Calculated properties

Crystal & Symmetry & System & Method & Remark & Formation enthalpy [eV] \\
\hline
La$_2$HfO$_5$ & #15 & V$_\text{O}$ (q = 0) defect (site 3 of 3), 48-atom cell, from the pure elements & HSE & - & 6.55 \\
Ti$_4$BN$_2$ & #63 & V$_\text{Ti}$ (q = 0) defect (next to 3 N), 42-atom cell, from the pure elements & GGA-PBEsol & - & 4.35 \\
SrMg$_6$Al$_2$ & #123 & Sr$_\text{Mg}$ (q = 0) defect (site 1 of 3), 72-atom cell, from the pure elements & r²SCAN & - & 0.87 \\
Ru$_6$Pt & #12 & C$_\text{i}$ (q = 0) defect, 35-atom cell, Ru-rich & r²SCAN & - & 0.32 \\
Ru$_2$O$_5$ & #12 & V$_\text{Ru}$ (q = 0) defect, 28-atom cell, O-rich & HSE & doubtful: it includes the strain energy of another functional's geometry & 3.33 \\
HfZr$_3$VN$_5$ & #107 & v$_\text{Zr}$ (q = 0) defect (site 2 of 3), 50-atom cell, from the pure elements & GGA-PBEsol & not the ground state & 3.06 \\
NbWMo$_2$Se$_8$ & #44 & V$_\text{Se}$ (q = 0) defect (site 4 of 4), 24-atom cell, from the pure elements & HSE & doubtful: it includes the strain energy of another functional's geometry & 2.83 \\
ordered AlAs$_{0.4}$Sb$_{0.6}$ & #160 & As$_\text{Sb}$ (q = 0) defect (site 2 of 3), 40-atom cell, from the pure elements & r²SCAN & - & -0.70 \\
Y2AuZn & P4/mmm & neutral Au-on-Zn antisite, 32-atom cell, from the pure elements & HSE & doubtful: it includes the strain energy of another functional's geometry & -0.99 \\
NbMo$_5$Pt$_2$ & #115 & V$_\text{Pt}$ (q = 0) defect, 32-atom cell, from the pure elements & r²SCAN & - & 3.60 \\
LaZnPS & #166 & V$_\text{P}$ (q = 0) defect, 32-atom cell, from the pure elements & r²SCAN & - & 2.88 \\
W2SeTe3 & P-6m2 & neutral Se vacancy, 48-atom cell, from the pure elements & TM & doubtful: it includes the strain energy of another functional's geometry & 4.08 \\
Ca$_2$Ag$_3$Ga$_4$Al & #115 & Al$_\text{Ca}$ (q = 0) defect, 30-atom cell, from the pure elements & vdW-DF-C09 & doubtful: it includes the strain energy of another functional's geometry & 2.63 \\
WMo$_2$AlN$_4$ & #156 & V$_\text{N}$ (q = 0) defect (next to 1 Mo and 3 W), 32-atom cell, from the pure elements & HSE & doubtful: it includes the strain energy of another functional's geometry & 0.55 \\
Ti5V8 & R-3m & neutral O interstitial, 52-atom cell, Ti-rich & MS0 & doubtful: it includes the strain energy of another functional's geometry & -5.21 \\
In3Ga3N4As2 & P3m1 & neutral As-on-Ga antisite (site 2 of 3), 36-atom cell, from the pure elements & HSE & doubtful: it includes the strain energy of another functional's geometry & 2.38 \\
WMo$_3$Se$_3$Te$_5$ & #1 & V$_\text{Te}$ (q = 0) defect (site 5 of 5), 24-atom cell, from the pure elements & r2SCAN+rVV10 & - & 2.82 \\
Mg$_2$Ag$_3$In & #65 & H$_\text{i}$ (q = 0) defect, 36-atom cell, from the pure elements & LDA & doubtful: it includes the strain energy of another functional's geometry & 0.17 \\
Zr$_3$PtN & #63 & V$_\text{Zr}$ (q = 0) defect (15-fold site), 30-atom cell, from the pure elements & GGA-PBEsol & - & 4.02 \\
Ag$_3$MnP$_2$O$_8$ & #2 & V$_\text{O}$ (q = 0) defect (site 1 of 4), 42-atom cell, from the pure elements & GGA-PBEsol & - & 3.98 \\
GaAl7N8 & Fmm2 & neutral Al vacancy (site 3 of 4), 48-atom cell, from the pure elements & GGA-PBEsol & - & 8.24 \\
HfSnPtSe$_6$ & #8 & V$_\text{Se}$ (q = 0) defect (next to 1 Hf and 2 Sn), 27-atom cell, from the pure elements & r2SCAN+rVV10 & - & 2.05 \\
SrMg$_2$Rh$_2$ & #139 & H$_\text{i}$ (q = 0) defect, 25-atom cell, from the pure elements & LDA & doubtful: it includes the strain energy of another functional's geometry & -0.86 \\
Na$_4$Ag$_2$PSb & #38 & V$_\text{P}$ (q = 0) defect, 32-atom cell, from the pure elements & MACE-MPA-0 (machine-learned potential) & - & 1.42 \\
Hf$_3$Zr$_2$CN$_4$ & #160 & V$_\text{N}$ (q = 0) defect (site 2 of 4), 30-atom cell, from the pure elements & PET-OMAD-S (machine-learned potential) & - & 3.41 \\
SrCaZnPAs & Cmc21 & neutral Zn-on-P antisite, 30-atom cell, from the pure elements & BEEF-vdW & doubtful: it includes the strain energy of another functional's geometry & 3.24 \\
Al₆CoCu₂Ir & P3m1, No. 156 & neutral Co vacancy (VCo), 40-atom cell, from the pure elements & r²SCAN & - & 1.65 \\
Zr$_4$CuC$_2$N & #166 & N$_\text{C}$ (q = 0) defect, 32-atom cell, from the pure elements & GGA-PBEsol & doubtful: the cells may differ in a second way, such as a distortion that only some of them made, so their differences needn't come from the stated change & -2.10 \\
SrCaPd$_4$In$_2$ & #187 & In$_\text{Ca}$ (q = 0) defect, 32-atom cell, from the pure elements & GGA-PBEsol & doubtful & 0.96 \\
Sc2TaNbO8 & C2 & neutral Sc vacancy (site 1 of 2), 24-atom cell, from the pure elements & r²SCAN & - & 14.90 \\
ordered Cs$_{0.6}$Li$_{0.4}$Br & #44 & V$_\text{Cs}$ (q = 0) defect (site 2 of 2), 30-atom cell, from the pure elements & vdW-DF2 & doubtful: it includes the strain energy of another functional's geometry & 4.60 \\
ordered W$_{0.5}$Mo$_{0.5}$ & #129 & H$_\text{i}$ (q = 0) defect, 32-atom cell, W-rich & GGA-PBEsol & - & 0.57 \\